DFT results

compound & case & method & remark & Ni 2p3/2 binding energy (referenced to the Fermi level, calibrated to one measured line) [eV] \\
\hline
bare NiSi (010) substrate (Pnma axes, b < a, c) & surface Ni atom (bonded to 4 Si, and to C of the adsorbate; level with the adsorbate-free surface's top heavy atom) beside reacted acetic acid (split into C2H3O (on Ni and Si) and OH (on Si)), adsorbed at an areal density of 0.89/nm² & RPBE ΔSCF on r2SCAN+rVV10 geometries & its lab check passed, but had no case like this; the thin slab distorts; the surface is metastable, as it has a lower form; its calibration, in a metal, may not carry over; other products may be lower & 852.92 \\